Calculated properties

compound & symmetry & case & theory & remark & result \\
\hline
non-crystalline Ga-Zn oxide of metal composition Ga:Zn = 2:1 & - & Ga atom (with a share of the trapped electrons; neighbours O at 1.88, 1.89 and 1.95 Å; nearest metal Ga at 2.62 Å; 1.5 Å from the defect) at an O vacancy (charge 0; the missing O was bonded to 2 Ga and 1 Zn; nearest metals Ga at 1.5 Å, Ga at 1.5 Å, Zn at 2.3 Å, Ga at 2.9 Å and Ga at 3.3 Å) & HSE06 on r2SCAN geometries & such values missed their lab check; a learned potential made the glass & ⁷¹Ga NMR quadrupolar coupling parameter C_Q 18.4 MHz; EFG asymmetry parameter η 0.77 \\
bulk InSb (F-43m) in which 6.25% of the indium sites are occupied by magnesium (impurity density 9.0×10²⁰ cm⁻³) & - & periodic impurity array (q = 0), undoped r2SCAN+rVV10 latt. params., w/o SOC & LAK on r2SCAN geometries & the same calculation in HSE06 missed its lab check & computed doped-minus-undoped band gap difference using the host-like band edges 0.128 eV \\
amorphous InGaZnO_x (In/Ga/Zn molar ratio 3/2/1) & - & In atom (neighbours O at 2.06, 2.06, 2.14, 2.25 and 2.26 Å; nearest metal Ga at 2.89 Å; 2.01 Å from the defect) at an O vacancy with one H 3.4 Å away (charge 0; as H on metal; the missing O was bonded to 2 In and 2 Ga; the metals nearest to the vacant site are Ga at 1.9 Å, In at 2.0 Å, Zn at 2.2 Å, Ga at 2.9 Å and Zn at 3.7 Å) & LAK on r2SCAN geometries & not checked against measurements; a learned potential made the glass; the isotropic part lacks core polarization; this form is never the stable one in HSE06 & ¹¹⁵In hyperfine tensor average (A$_{xx}$ + A$_{yy}$ + A$_{zz}$)/3 300 MHz; ¹¹⁵In hyperfine coupling tensor principal component (smallest in magnitude) 274 MHz; middle eigenvalue of the In-115 hyperfine matrix (ordered by magnitude) 279 MHz; principal hyperfine parameter A$_{ii}$ of ¹¹⁵In (largest in magnitude) 347 MHz \\
diamond cubic Si & Fd$\bar{3}$m, #227 & Se substitutional next to a Se substitutional, charge +1, spin 1/2, about D3d symmetry, nucleus: Si with 4 Si at 2.35 to 2.37 Å, 3.74 Å from the atom with the most spin, mean of 12 alike & DD-PBE0 on HSE06 geometries & probably depends on the cell's size; sensitive to the k-mesh & net unpaired spin inside the atomic Voronoi polyhedron 0.008 electrons \\
HfN(100), Hf/N-terminated: cyclo[CH$_2$CH$_2$CH$_2$CHCH]* → cyclo[CH$_2$CH$_2$CHCHCH]* + H* & - & - & harmonic transition-state theory on r2SCAN+rVV10//rev-vdW-DF2 & the same calculation in rev-vdW-DF2 missed its lab check on barriers & log10 k$_f$(200 °C) in s⁻¹ 4.7; log10 k$_f$(300 °C) in s⁻¹ 6.2; log10 k$_f$(400 °C) in s⁻¹ 7.2; log₁₀(k_−1/s⁻¹), reverse step, per site with θ = 1 for each reacting adsorbate, T = 300 °C 3.2; common logarithm of the reaction probability per molecule striking the surface from the gas at 300 °C 0.0 \\
the reaction TiCpCl3* → TiCpCl2* + Cl* on Si-terminated C54-TiSi2(111) precovered with 8.8 Cl per nm² & - & 1.36 nm² cell & RPBE//rev-vdW-DF2 & the surface itself rearranges; the layer rearranges into a lower form than its reference; the layer has a lower arrangement that the search missed; counts from the reactant's rearranged layer; the top may be too high, as its layer is in a higher form than the reactant's; the search may have missed a lower arrangement of the layer; may include a further rebuilding of the surface; no saddle, and the path may rise further; the reactant is unbound in this method, so this means little & energy barrier of the proposed pathway from the adsorbed reactant 3.04 eV \\
MoOF$_4$ on Si-precovered Mo(110) (10.7 Si/nm²) & - & 1.12 nm² of surface per periodic cell & rev-vdW-DF2 & this method missed its lab check on clean surfaces & adsorption energy ΔE$_{ads}$ (exothermic negative) -0.81 eV \\
fluorinated m-HfO$_2$($\bar{1}$11) slab with 18.3 F atoms per nm² of surface & - & surface Hf atom (bonded to 3 O and 4 F, and to N of the adsorbate; 1.8 Å below the adsorbate-free surface's top heavy atom) beside intact adsorbed NMe3, surface concentration Γ = 0.76 nm⁻² & r2SCAN ΔSCF on r2SCAN+rVV10 geometries & its lab check passed, but had no case like this; the surface is metastable, as it has a lower form; a bond of the surface opens; less sure for a transition metal in a compound & Hf 4f7/2 binding energy shift relative to the substrate peak 1.07 eV; Hf 4f7/2 BE shift from the substrate line (initial-state part only) 0.96 eV; Hf 4f7/2 final-state shift vs. the substrate line 0.11 eV \\
bare Rh(111) surface & - & C atom (in C2H6Al; bonded to 3 H and Al, and to Rh of the surface) of the adsorbed product of the step AlMe3 → AlMe2* + Me*, surface concentration Γ = 1.01 nm⁻² & RPBE ΔSCF on r2SCAN+rVV10 geometries & not checked against measurements; the product may have lower forms & C 1s CLS (reference: C bonded to 3 H and Al in TMAl gas, WF of the adsorbate-free surface added) -0.84 eV \\
single Pd-for-Si substitution in the terminating Si plane of PtSi(011) & - & lattice parameters b < a < c & rev-vdW-DF2 & - & height of Pd relative to the top atomic plane of the clean surface 0.16 angstrom; off-site displacement of Pd 0.22 angstrom; shortest d(Pd–Si) 2.40 angstrom; shortest d(Pd–Pt) 2.72 angstrom; partial charge on Pd from Bader analysis -0.17 e; maximum displacement of the host atoms 0.39 angstrom \\
cubic GaAs & - & interstitial Ti, charge +1, spin 3/2, about Td symmetry, nucleus: Ga with 4 As at 2.45 to 2.46 Å, 4.71 Å from the atom with the most spin, mean of 12 alike & PBEsol on HSE06 geometries & - & net unpaired spin inside the atomic Voronoi polyhedron 0.010 electrons \\
hafnium carbide HfC & Fm$\bar{3}$m, #225 & Co-on-C substitution, element-rich limits at μ$_i$ = μ$_i$(pure element) or where a vacancy formation energy reaches zero, other compounds neglected & DFT (r2SCAN) & not checked against measurements & dissolution energy of Co from bulk Co (Hf-rich) 3.64 eV; dissolution energy of Co from bulk Co (C-rich) 5.08 eV \\
periodic (111) heterostructure of alternating B1-phase SrO and BaO layers & - & fully relaxed R$\bar{3}$m cell, repeat of 2 + 2 cation layers & DFT (PBEsol) & not checked against measurements & frequency of the lowest optical mode at Γ in the 32-atom cell without LO-TO splitting 54 cm-1; ω$_{max}$(Γ) (optical modes, 32-atom cell, no LO-TO splitting) 419 cm-1 \\
C & P6$_3$/mmc, #194 & graphite-type, shear plane (0001), shear direction [1$\bar{1}$00], all other σ$_{ij}$ = 0 & r2SCAN+rVV10 & past the peak, where the crystal may have given way & gap between the layers (at 7% shear strain) 3.349 Å \\
amorphous In-Ga-Zn oxide (In:Ga:Zn = 2:1:1) & - & O atom (neighbours Ga at 1.90 Å (which has 4 O), In at 2.12 Å (5 O), In at 2.29 Å (6 O), In at 2.32 Å (5 O)), defect-free, quenched sample 5, 1 eV broadening, energy scale calibrated to ZnO's measured peak & r2SCAN with half a core hole & not checked against measurements; a learned potential made the glass & O K-edge absorption intensity at the top of peak 1 of 2 (as a cross section) 1.14 Mb; σ$_{peak}$ (O K-edge, 2nd of 2 peaks) 0.98 Mb \\
c-BN & - & Cr-on-B substitution, charge -2, spin 5/2, about Td symmetry, nucleus: B with 4 N at 1.48 to 1.59 Å, 2.58 Å from the atom with the most spin, mean of 12 alike & DD-PBE0 on HSE06 geometries & - & ¹¹B Fermi contact term A$_{iso}$ 2.21 MHz; axial part b of the boron-11 hyperfine tensor (where A∥ = a + 2b) 1.12 MHz; ¹¹B quadrupolar coupling constant C$_Q$ -0.82 MHz; net unpaired spin inside the atomic Voronoi polyhedron 0.039 electrons \\
gaseous ZnMe(OH) & - & name: hydroxo(methyl)zinc & binary-encounter-Bethe (BEB) theory on G0W0 levels//ωB97X-D3(BJ) & not checked against measurements & Maxwellian electron-impact ionization rate coefficient at T$_e$ = 2 eV 1.4e-16 m³/s; Maxwellian electron-impact ionization rate coefficient at T$_e$ = 3 eV 1.3e-15 m³/s; Maxwellian electron-impact ionization rate coefficient at T$_e$ = 5 eV 9.2e-15 m³/s; Maxwellian electron-impact ionization rate coefficient at T$_e$ = 10 eV 5.1e-14 m³/s \\
As$_2$Se$_3$ with an amorphous structure & - & one N2 molecule, static structure, most stable location in one simulation box, center-to-nearest-atom distance in undisturbed glass: 2.8 Å, shortest contact: N···As 3.12 Å & r2SCAN+rVV10 & a learned potential made the glass & highest harmonic frequency of the guest (host atoms fixed) 2460 cm-1; ω$_{harm}$ of the guest (2nd highest mode, fixed host) 140 cm-1; harmonic vibrational frequency of the guest's 3rd highest mode with the glass atoms frozen 120 cm-1; 4th highest harmonic vibrational wavenumber of the guest in the rigid glass 90 cm-1; 5th highest harmonic vibrational wavenumber of the guest in the rigid glass 80 cm-1; 6th highest harmonic vibrational wavenumber of the guest in the rigid glass 60 cm-1 \\
Si(NHSiH$_3$)$_2$(NH$_2$)-NHSiH$_3$ + HF reaction in water (Si–N bond breaking, silicon nitride cluster model) & - & 3 extra explicit H2O, [etchant] = 1 M, associative pathway & ωB97M-V/SMD//B3LYP-D4 & this method missed its lab check & relative electronic energy of intermediate 3 (adduct, separated reactants as zero) -77.7 kJ/mol; electronic energy of the adduct formed as the fourth intermediate, taking the reactants at infinite separation as zero -80.2 kJ/mol; electronic energy of TS4 (Si–N bond cleavage) relative to the separated reactants -67.1 kJ/mol \\
parallel bilayer of GaSe-type AlS on PtS$_2$ in AbC BccB stacking & - & site letters run upward, cations lowercase and anions uppercase, layers constrained to equal in-plane lattice constants & optB86b-vdW & not checked against measurements & VBM relative to the vacuum level above -6.103 eV; E$_{CBM}$ w.r.t. the vacuum above the top surface -4.601 eV \\
α-cristobalite SiO2(101) with 4.9 single silanols per nm² & - & Cl atom (in Cl3HMoO2; bonded to Mo) of the adsorbed product of the step O-MoCl4* + H2O2 → O-MoCl3(OOH)* + HCl (earlier: MoCl5 binds at O-H and loses Cl as HCl), coverage 0.61 per nm² & r2SCAN ΔSCF on r2SCAN+rVV10 geometries & its lab check passed, but had no case like this; the product may have lower forms & BE(Cl 2p3/2) relative to E$_{vac}$ of the surface prior to adsorption (single-line experimental calibration) 204.91 eV \\
CoCl$_2$_ads + H_ads → CoCl_ads + HCl_ads on mixed Co/Si-terminated CoSi(100) pre-covered with 15.4 H per nm² & - & 1.17 nm² of surface per periodic cell & optB88-vdW//rev-vdW-DF2 & the same calculation in rev-vdW-DF2 missed its lab check on clean surfaces' barriers; the program warned about an electronic state; no saddle, and the path may rise further & energy of the highest point on the proposed reaction path with respect to the isolated adsorbed products 0.95 eV \\
free-standing La$_2$O$_3$ (0001) thin film of 4 cation layers (hexagonal, P-3m1) & - & 3.9 × 3.9 × 6.1 Å cell setting, 2×2 lateral supercell, uptake of 1 NH$_3$ per 53 Å² of each surface & r2SCAN+rVV10 & not checked against measurements & interlayer spacing between cation layers 1 and 2 (numbered from the surface, averaged over both faces) 2.990 angstrom; interlayer spacing between cation layers 2 and 3 (numbered from the surface, averaged over both faces) 3.098 angstrom \\
Si(OH)$_3$-NHSiH$_3$ + H$_3$PO$_4$ reaction in water (Si–N bond breaking, silicon nitride cluster model) & - & 2 extra explicit H2O, [etchant] = 1 M, associative pathway & ωB97M-V/C-PCM//B3LYP-D4 & this method missed its lab check; the change with temperature is unreliable; ωB97M-V's Si-N barriers are far below those from measured etch rates & log10 of the per-bond transition state theory rate in s⁻¹ at 80 °C in 1 M etchant 6.0; log10 of the per-bond transition state theory rate in s⁻¹ at 160 °C in 1 M etchant 5.4 \\